1. H_i point defect near the interface of a-SiO2 on a-InGaZnO4, 0.3 Å into the amorphous SiO2 from interface 2, bonded to 1 O at charge +1, bonded to 1 In + 1 Zn at charge -1: hybrid DFT (HSE06) (remark: one site in one model; one charge is only metastable; its depth differs with its charge; this method missed its lab check) E(+1/-1) − EV, with EV of amorphous InGaZnO4 3.40 eV, thermodynamic transition level (+1/-1), energy below the conduction band minimum of amorphous InGaZnO4 -0.78 eV, E(+1/-1) − EV, with EV of amorphous SiO2 4.55 eV, thermodynamic transition level (+1/-1), energy below the conduction band minimum of amorphous SiO2 2.93 eV